Calculated properties

Crystal, Symmetry, System, Functional, Remark, Result
Ge-H oxidation of GeH3-H by HO2⁻(aq), -, "3 further explicit waters, etchant at 1 mol/L, one-step oxidation", ωB97M-V/SMD//B3LYP-D4, this method missed its lab check, electronic energy of the reactant complex relative to the isolated reactants -15.4 kJ/mol; electronic energy change from the isolated reactants to the product complex -384.6 kJ/mol
Al at the Σ9 (221)[1-10] symmetric tilt grain boundary in fcc Rh, -, "substituting for Rh, 4.62 solute atoms per nm²", r²SCAN, -, closest Al-Rh approach 2.64 Å; minimum Al-Al distance 2.69 Å; Bader charge on the aluminum solute 2.09 e; change in grain boundary normal expansion with respect to the clean boundary -0.01 Å
5-layer stack of BN in Ab Ba Ac Ba Ab stacking, -, "sites lettered from the bottom, anions in capitals", LDA, not checked against measurements, lattice constant (fixed at the monolayer value) 2.489 Å; ΔV (top vacuum − bottom vacuum) 0.0 mV; out-of-plane 2D polarisation (positive upwards) 0.000 pC/m
monoclinic gallia, -, "N_O–Li_Ga, in its lowest form at each charge", HSE06, the supercell may bias an open shell's anisotropy; not checked against measurements, "P_min (q = +2, E_F at VBM), lowest principal value of the elastic dipole tensor P_ij (P > 0 for expansion) -1.6 eV; middle principal elastic dipole moment at charge +2, Fermi level at VBM (sign convention: positive expands the crystal) 2.8 eV; largest elastic dipole eigenvalue at charge +2, Fermi energy at the valence-band maximum (positive if the lattice expands) 12.1 eV"
aqueous F⁻ attack on cluster-modeled low-k organosilicate (SiF3-CH3) with Si-C bond rupture, -, "1 further explicit water, etchant at 1 mol/L, associative path", ωB97M-V/SMD//B3LYP-D4, "this method missed its lab check; with so few waters the separated reactants lie too high, so the etchant seems too reactive", "electronic energy of the reactant complex relative to the isolated reactants -8.6 kJ/mol; electronic energy of formation of the first intermediate (adduct) from the isolated reactants -88.5 kJ/mol; electronic energy ΔE of intermediate 2 (adduct) referenced to the free reactants -63.1 kJ/mol; electronic energy change from the separated reactants to the third transition state, in which the Si–C bond is cleaved and H is transferred 37.0 kJ/mol; electronic energy change from the isolated reactants to the product complex -186.6 kJ/mol"
pristine NiSi(010) in the Pnma setting with b as the smallest lattice parameter, -, "surface Si atom (bonded to 4 Ni and Si, and to Cl of the adsorbate; level with the adsorbate-free surface's top heavy atom; one of 3 alike) beside reacted GeCl4 (split into Cl3Ge (on Ni and Si) and Cl (on Si)), coverage 0.89 per nm²", RPBE ΔSCF on r²SCAN+rVV10 geometries, "its lab check passed, but had no case like this; the thin slab distorts; the surface is metastable, as it has a lower form; other products may be lower", Si 2p3/2 core-electron binding energy (CEBE) from E_F on a scale anchored to one measured line 99.97 eV; Si 2p3/2 BE shift from the substrate signal 0.30 eV
cleavage of the silicon–chlorine bond by aqueous F⁻ on a halogen-etched silicon surface modeled as a Si(SiH3)3–Cl cluster, -, "1 further explicit water, etchant at 1 mol/L, associative path", r²SCAN-D4/SMD//B3LYP-D4, "this method missed its lab check; no saddle was found, so a constrained structure stands in for it; with so few waters the separated reactants lie too high, so the etchant seems too reactive", "activation free energy from the separated reactants to the first transition state (Si–F bond formation) at 25 °C 25.1 kJ/mol; G_rel(TS2) at 25 °C (Si–Cl bond rupture, isolated reactants = 0) -21.7 kJ/mol"
gaseous Ti(OiPr)3, -, name: triisopropoxotitanium, ωB97M-V without VV10//ωB97X-D3(BJ), not checked against measurements, electronic contribution to the mean static polarizability 24.8 Å^3
"fluorinated m-ZrO2(-111), F areal density 18.0 × 10¹⁴ cm⁻²", -, "ligand transfer F* + GeCl4 → Cl* + GeFCl3, which hands Cl to a top Zr atom (originally bonded to 5 F and 3 O), 1.33 nm² cell", r²SCAN+rVV10, "not checked against measurements; the starting site has a lower form; the surface is metastable, as it has a lower form", "E_ads of the reactant prior to reaction (more negative = stronger binding) -0.48 eV; net reaction energy including product desorption, relative to the separated reactants 0.48 eV; ΔE from separated reactants to adsorbed products, prior to desorption 0.28 eV; desorption energy (E_des) of the gas-phase product 0.19 eV"
a-In–Ga–Zn–O with cation ratio In:Ga:Zn = 5:1:3, -, "H atom (neighbours In at 1.76 Å (which has 5 O), Ga at 2.04 Å (4 O); nearest O at 2.49 and 2.54 Å) at interstitial H (charge -1; as H on metal; nearest metals In at 1.8 Å, Ga at 2.0 Å, Ga at 2.6 Å, Zn at 2.8 Å and In at 3.4 Å)", HSE06 on r²SCAN geometries, "such values missed their lab check, which had only other elements; a learned potential made the glass; usually not the lowest form at this charge", ²H QCC (C_Q) 0.065 MHz; asymmetry η_Q of the quadrupole coupling tensor 0.21
GaAs, F-43m, "ordered alloy with Ge on 1 of 8 Ga sites, neutral Ga7GeAs8 cell of symmetry F-43m, in tension along [111], other stresses relaxed", RPBE, -, true stress σ at a tensile strain of 1% 0.73 GPa; true stress σ at a tensile strain of 2.5% 1.95 GPa; true stress σ at a tensile strain of 5% 3.93 GPa; true stress σ at a tensile strain of 7.5% 5.74 GPa; true stress σ at a tensile strain of 10% 7.19 GPa; true stress σ at a tensile strain of 12.5% 8.21 GPa
pseudomorphic V on the bare W-face of WC(0001), -, -, PBEsol, the same calculation in r2SCAN+rVV10 missed its lab check on wetting; the program warned about an electronic state, E_b(1 ML) = (E_slab + N E_atom − E_ML/slab)/N 5.55 eV